DFT results

r2SCAN+rVV10 run on Sb1.25Bi0.75Se3 (Pnma), random alloy finished: average Sb–Se nearest-neighbor distance = 2.79 angstrom, average Bi–Se nearest-neighbor distance = 2.88 angstrom
r2SCAN run on (001) monoclinic calcium pyrovanadate surface (C2/m, monoclinic), terminated by half a layer of Ca, with 2 O beneath finished: γ_surf = 0.71 J/m^2
r2SCAN run on rhombohedral strontium orthovanadate (R-3m, rhombohedral), v_{O}^{×}, 6c position, (x, y, z) = (0, 0, 0.32), oxygen-rich environment finished: defect formation energy (no ionic relaxation) = 5.73 eV, net moment change = 0.0 Bohr magnetons
HSE06 run on BN (F-43m), Be on B's site next to S on N's site finished: binding energy of the complex (isolated defects minus complex) for Fermi level at the valence band maximum = 0.78 eV, binding energy of the complex (isolated defects minus complex) for Fermi level in the middle of the gap = 0.78 eV, binding energy of the complex (isolated defects minus complex) for Fermi level at the conduction band minimum = 0.78 eV, binding energy of the complex (isolated defects minus complex) for neutral defects = 6.58 eV
r2SCAN+rVV10 run on trigonal IrLa2 (P-3m1, trigonal) finished: atomic volume = 34.5 Å³ per atom
r2SCAN with HSE06 band edges run on rhombohedral ordered Mg0.5Cd0.5O (R-3m, rhombohedral), In_{Cd}, growth conditions most conducive to defect formation finished: defect formation enthalpy with the Fermi energy at midgap = -0.91 eV
r2SCAN with HSE06 band edges run on Mg2Si2AsP3 (C2), P on As's site, in the growth that favours it most finished: formation energy (charge +2, Fermi level at VBM) = 0.69 eV, formation energy (charge 0, Fermi level at VBM) = 0.01 eV
DD-RSH-CAM run on orthorhombic LiZn(CO3)(OH) (Pmn21, orthorhombic), Li_{Zn} (remark: further charges may be stable) finished: ε(-1/0) − Ev = 3.14 eV, Ec − ε(-1/0) = 5.88 eV
r2SCAN run on 2H-molybdenum disulfide, V_{S}–Cl_{S} complex (remark: Cl_S–v_S(+1) has its parts in two layers) finished: binding energy of the complex (isolated defects minus complex) for Cl_{S}^{•} + V_{S}^{×} -> (Cl_{S}–V_{S})^{•} = 0.02 eV
r2SCAN run on cadmium telluride, Mn_{i} diffusion, +2 charge state, unpaired electrons: 5 (remark: The lowest form's or the saddle's largest moves, in the smaller cell and then in HSE06, add up to over 0.8 Å, so HSE06's value is less sure) finished: migration barrier in all three dimensions = 0.60 eV
r2SCAN with HSE06 band edges run on tetragonal double perovskite GaSr2SbO6, Ga_{Sb} finished: zero-phonon transition energy for electron capture by the q = -1 defect = 1.91 eV, lattice reorganization energy λ (e⁻ capture, initial q = -1) = 1.02 eV, average vibrational quantum for electron capture by a centre of charge -1 = 50 meV, lower bound on the electron–phonon coupling strength (Huang–Rhys S) for electron capture at defect charge -1 = 20.3, classical energy barrier to non-radiative electron capture by the defect in charge state -1 = 0.20 eV, emission maximum assuming radiative electron capture by a center of charge -1 = 0.89 eV
r2SCAN run on (101) monoclinic SrCu2Se2O6Cl2 surface (P21, monoclinic), CuCl-terminated, with SeO beneath finished: Δz of surface Cu (positive away from the slab center) = -0.76 angstrom, Δz of surface Cl (positive away from the slab center) = -0.11 angstrom
r2SCAN run on (10-11) rhombohedral Rh4Sc3Ca surface (R-3m, rhombohedral), terminated by half a layer of Ca, with Rh beneath finished: work function = 3.04 eV
r2SCAN run on baddeleyite (zirconia), Nb_{Zr}–C_{O} complex (remark: C_O–Nb_Zr(+7) may not be converged; the host may rearrange around C_O–Nb_Zr(+5); C_O–Nb_Zr(+5) may not be converged) finished: ε(+5/+7) − Ev = 1.41 eV
r2SCAN with HSE06 band edges run on rhombohedral ZnYPO (R-3m, rhombohedral), V_{O}, growth conditions most conducive to defect formation (remark: further charges may be stable) finished: defect formation enthalpy with the Fermi energy at midgap = 1.95 eV
r2SCAN with HSE06 band edges run on cubic silver oxide, Eu_{Ag} (remark: further charges may be stable) finished: ε(+1/+2) − Ev = 0.18 eV, Ec − ε(+1/+2) = 0.96 eV, ε(0/+1) − Ev = 1.12 eV, Ec − ε(0/+1) = 0.02 eV